Simulation summary

- m-HfO2, pair made of substitutional Ba on the Hf site and substitutional W on the Hf site, charge +1, spin 1/2, about C1 symmetry, nucleus: Hf with 8 O at 2.02 to 2.88 Å, 2.17 Å from the atom with the most spin: PBEsol on HSE06 geometries (remark: a lower, rearranged state exists) net spin on the atom (in its Voronoi cell) -0.006 electrons
- zinc-blende GaP (F-43m), Si on Ga's site next to a vacancy of Ga, charge +1, spin 3/2, about Cs symmetry, nucleus: P with 4 Ga at 2.36 to 2.37 Å, 3.79 Å from the atom with the most spin, mean of 2 alike: HSE06 (remark: the ground state is unsure) net spin on the atom (in its Voronoi cell) 0.047 electrons, net s spin on the atom (in its PAW sphere) 0.002 electrons, net p spin on the atom (in its PAW sphere) 0.029 electrons
- α-Al2O3 (R-3c), pair made of substitutional La on the Al site and interstitial O, charge -1, spin 1/2, about C1 symmetry, nucleus: La with 10 O at 2.16 to 2.97 Å, part of the defect, 2.44 Å from the atom with the most spin: PBEsol on HSE06 geometries (remark: this charge is never the stable one) net spin on the atom (in its Voronoi cell) 0.007 electrons
- 4H-SiC, pair made of substitutional Cl on the C site and a F interstitial, 4H polytype, charge -1, spin 1/2, on the hexagonal site of C, about C1 symmetry, nucleus: F with 1 Si at 1.77 Å, part of the defect, 2.84 Å from the atom with the most spin: r2SCAN on HSE06 geometries net spin on the atom (in its Voronoi cell) 0.004 electrons
- wurtzite GaN, pair made of substitutional Fe on the Ga site and a Be interstitial, charge +1, spin 2, about Cs symmetry, nucleus: Fe with 4 N at 1.93 to 2.19 Å and 1 Be at 2.24 Å, part of the defect and with the most spin: DD-PBE0 on HSE06 geometries net spin on the atom (in its Voronoi cell) 3.543 electrons
- monoclinic ZrO2 (P21/c), Al on Zr's site next to Ta on Zr's site, charge -1, spin 1/2, about C1 symmetry, nucleus: Zr with 7 O at 2.06 to 2.34 Å, 3.24 Å from the atom with the most spin: DD-PBE0 on HSE06 geometries net spin on the atom (in its Voronoi cell) 0.074 electrons
- zinc-blende InP (F-43m), N on P's site next to O on P's site, charge 0, spin 1/2, about Cs symmetry, nucleus: P with 4 In at 2.55 to 2.60 Å, 4.44 Å from the atom with the most spin, mean of 2 alike: PBEsol on HSE06 geometries net spin on the atom (in its Voronoi cell) 0.018 electrons
- beta-Si3N4 (P63/m), vanadium (V, which isn't a vacancy) on Si's site, charge -1, spin 1, about Cs symmetry, nucleus: Si with 4 N at 1.68 to 1.74 Å, 3.07 Å from the atom with the most spin: PBEsol on HSE06 geometries net spin on the atom (in its Voronoi cell) 0.008 electrons
- ordered Hf0.5Zr0.5O2 (Pc), pair made of substitutional W on the Hf site and substitutional Y on the Zr site, polar orthorhombic phase, Hf and Zr in alternate (001) planes, charge -1, spin 1, about C1 symmetry, nucleus: Hf with 7 O at 2.05 to 2.24 Å, 3.52 Å from the atom with the most spin: HSE06 net spin on the atom (in its Voronoi cell) 0.003 electrons, net d spin on the atom (in its PAW sphere) 0.002 electrons
- zinc-blende GaAs (F-43m), pair made of substitutional N on the As site and a H interstitial, charge 0, spin 1/2, about C3v symmetry, nucleus: Ga with 4 As at 2.44 to 2.45 Å, 3.9 Å from the atom with the most spin, mean of 3 alike: r2SCAN on HSE06 geometries net spin on the atom (in its Voronoi cell) 0.025 electrons
- C-type Y2O3, substitutional Al on the Y site, charge +2, spin 1, on the Y site with 6 O at a mean 2.28 Å, about C2 symmetry, nucleus: Y with 6 O at 2.22 to 2.43 Å, 2.24 Å from the atom with the most spin, mean of 2 alike: PBEsol on HSE06 geometries net spin on the atom (in its Voronoi cell) -0.012 electrons
- hexagonal La2O3 (P-3m1), F on O's site next to Zr on La's site, charge -1, spin 1/2, on the O site with 6 La at a mean 2.73 Å, about C1 symmetry, nucleus: La with 7 O at 2.40 to 3.01 Å, 3.74 Å from the atom with the most spin: HSE06 (remark: the cell is far too small for this state) net spin on the atom (in its Voronoi cell) 0.109 electrons, net s spin on the atom (in its PAW sphere) 0.001 electrons, net p spin on the atom (in its PAW sphere) 0.005 electrons, net d spin on the atom (in its PAW sphere) 0.041 electrons, net f spin on the atom (in its PAW sphere) 0.010 electrons
- cubic diamond (C), Al-vacancy complex, charge -1, spin 1, about D3d symmetry, nucleus: C with 4 C at 1.53 to 1.55 Å, 2.45 Å from the atom with the most spin, mean of 12 alike: r2SCAN on HSE06 geometries net spin on the atom (in its Voronoi cell) 0.018 electrons
- rutile SnO2, pair made of substitutional Ga on the Sn site and substitutional N on the O site, charge -1, spin 1/2, about C2v symmetry, nucleus: Sn with 5 O at 2.07 to 2.09 Å and 1 N at 2.11 Å, 2.11 Å from the atom with the most spin, mean of 2 alike: PBEsol on HSE06 geometries net spin on the atom (in its Voronoi cell) -0.005 electrons
- diamond cubic Si (Fd-3m), pair made of a substitutional Se dopant and a Ni interstitial, charge +1, spin 1/2, about Cs symmetry, nucleus: Si with 4 Si at 2.35 to 2.36 Å, 7.89 Å from the atom with the most spin, mean of 2 alike: DD-PBE0 on HSE06 geometries (remark: probably depends on the cell's size) net spin on the atom (in its Voronoi cell) 0.011 electrons
- diamond-cubic Ge (Fd-3m), Cr on Ge's site, at the measured lattice, charge 0, spin 1, about Td symmetry, nucleus: Ge with 4 Ge at 2.44 to 2.45 Å, 4.01 Å from the atom with the most spin, mean of 12 alike: DD-PBE0 on HSE06 geometries (remark: may be spin-contaminated) net spin on the atom (in its Voronoi cell) -0.012 electrons
- zinc-blende Si0.5Ge0.5, pair made of substitutional Ga on the Si site and substitutional Ga on the Si site, an ordered alloy, charge -1, spin 1/2, about C2v symmetry, nucleus: Si with 4 Ge at 2.39 to 2.41 Å, 4.58 Å from the atom with the most spin, mean of 4 alike: DD-PBE0 on HSE06 geometries (remark: the cell is far too small for this state) net spin on the atom (in its Voronoi cell) 0.005 electrons
- zircon-type ZrSiO4, oxygen divacancy, charge -3, spin 1/2, about C1 symmetry, nucleus: Si with 3 O at 1.70 to 1.73 Å, 2.75 Å from the atom with the most spin: PBEsol on HSE06 geometries net spin on the atom (in its Voronoi cell) 0.087 electrons
- low quartz (SiO2), pair made of substitutional B on the Si site and substitutional Hf on the Si site, charge 0, spin 1/2, about C1 symmetry, nucleus: Si with 4 O at 1.60 to 1.62 Å, 3.35 Å from the atom with the most spin: HSE06 net spin on the atom (in its Voronoi cell) 0.000 electrons
- rock-salt MgO, substitutional vanadium on the Mg site, charge +1, spin 1, about D4h symmetry, nucleus: V with 6 O at 2.02 to 2.08 Å, part of the defect and with the most spin: r2SCAN on HSE06 geometries net spin on the atom (in its Voronoi cell) 1.833 electrons